Simulation summary

compound, case, method, remark, "core-level Nb 3d5/2 binding energy (from the Fermi level, calibrated to one measured line) [eV]"
"Ir(111), with a quarter layer of O in fcc hollows (2×2)", "Nb atom (in Cl4Nb; bonded to 4 Cl, and to O and 2 Ir of the surface) of reacted NbCl5 (split into Cl4Nb (on Ir and O) and Cl (on Ir)), coverage 0.98 per nm²", PBEsol ΔSCF on r²SCAN+rVV10 geometries, "its lab check passed, but had no case like this; its calibration, in a metal, may not carry over; other products may be lower; less sure for a transition metal in a compound", 204.68